Mn5Ir (C2/m)
functional: DFT-r2SCAN
C46: -2.3 GPa

C5H16Cl2O9P2Zn (P-1)
functional: r2SCAN+rVV10
C11: 34.5 GPa
C12: 12.5 GPa
C13: 8.8 GPa
C22: 39.2 GPa
C23: 12.6 GPa
C33: 19.0 GPa

ZrZn11Al (C2/m)
functional: DFT-r2SCAN
C44: 85.0 GPa
C55: 71.8 GPa
C66: 69.3 GPa
C15: 0.8 GPa
C25: -1.6 GPa
C35: -0.9 GPa

Co2MnO6 (P-1)
functional: r2SCAN+U+rVV10
C11: 363 GPa
C12: 42.0 GPa
C13: 67.0 GPa
C22: 88.2 GPa
C23: 93.5 GPa
C33: 164 GPa

TeSe5 (C2)
functional: r2SCAN+rVV10
C46: -10.1 GPa

LaZrNi10 (Pmmm)
functional: DFT-r2SCAN
C11: 316 GPa
C12: 109 GPa
C13: 99.8 GPa
C22: 261 GPa
C23: 131 GPa
C33: 254 GPa

Ti5WC5 (C2/m)
functional: DFT-r2SCAN
C11: 495 GPa
C12: 115 GPa
C13: 131 GPa
C22: 536 GPa
C23: 110 GPa
C33: 493 GPa

MgHf2O5 (Cmcm)
functional: DFT-r2SCAN
C11: 299 GPa
C12: 135 GPa
C13: 84.9 GPa
C22: 284 GPa
C23: 86.6 GPa
C33: 260 GPa

Pr4Mg5Ge6 (Cmc21)
functional: DFT-r2SCAN
C44: 43.6 GPa
C55: 49.7 GPa
C66: 57.7 GPa

La5Ge6 (Cmmm)
functional: DFT-r2SCAN
C44: 38.6 GPa
C55: 65.2 GPa
C66: 20.2 GPa

ordered Ba0.5Ca0.5Pd2 (F-43m)
functional: DFT-r2SCAN
C11: 117 GPa
C12: 76.0 GPa
C44: 36.7 GPa

CuGaMo2O8 (C2/c)
functional: DFT-r2SCAN
C46: -3.4 GPa